{"compound": "the reaction SiF2* → SiF* + F* on Pt(111)", "method": "r2SCAN+rVV10//rev-vdW-DF2", "remark": "not checked against measurements", "Δ_rE for separately adsorbed species [eV]": 1.62}
{"compound": "the reaction SiH2Cl2* → SiH2Cl* + Cl* on Ru/Si-terminated CsCl-type RuSi(110) precovered with 3.1 PF3 per nm²", "system": "0.97 nm² cell", "method": "optB88-vdW//rev-vdW-DF2", "remark": "not checked against measurements; it may split as it lands", "Δ_rE for separately adsorbed species [eV]": 0.05}
{"compound": "reaction Hf(Cp)* + H* → Hf* + CpH* on Hf/N-terminated HfN(100)", "method": "RPBE//rev-vdW-DF2", "remark": "this method puts whole depositions too far uphill", "Δ_rE for separately adsorbed species [eV]": 2.34}
{"compound": "reaction of adsorbed H2O with adsorbed Br to give adsorbed HBr and adsorbed OH on Mo(321) pre-covered with 6.3 Br atoms per nm²", "system": "1.11 nm² cell", "method": "rev-vdW-DF2", "remark": "not checked against measurements", "Δ_rE for separately adsorbed species [eV]": 0.68}
{"compound": "CH2CCH(ads) → CHCCH(ads) + H(ads) on TiN(100) with mixed N/Ti termination", "method": "rev-vdW-DF2", "remark": "not checked against measurements", "Δ_rE for separately adsorbed species [eV]": 1.33}
{"compound": "the reaction SiCl3N(CH3)2* → SiCl2N(CH3)2* + Cl* on Si-terminated Mo5Si3(110)", "method": "optB88-vdW//rev-vdW-DF2", "remark": "not checked against measurements", "Δ_rE for separately adsorbed species [eV]": -1.56}
{"compound": "reaction Al(N(CH3)2)2(CH3O)* → Al(N(CH3)2)(CH3O)* + N(CH3)2* on Al-terminated D023-ZrAl3(110)", "method": "r2SCAN+rVV10//rev-vdW-DF2", "remark": "this method puts whole depositions too far uphill", "Δ_rE for separately adsorbed species [eV]": 0.06}
{"compound": "Si28B6P4O75 glass (a borophosphosilicate with Si, B and P in the atomic proportions 14:3:2)", "system": "reaction P-O + HCl → P-Cl + H-O of one molecule with one P-O bond, at one 1.56 Å bond picked as typical, with the attacked P bonded to 4 O, and the leaving O to 1 P and 1 Si at an angle of 138° to the bond", "method": "PBE0-D3(BJ) on r2SCAN+rVV10 geometries", "remark": "the same calculation in r2SCAN+rVV10 missed its lab check on reaction energies; the glass is a bond-switching model", "energy of the product minus that of the free molecule plus the empty glass [eV]": 0.62}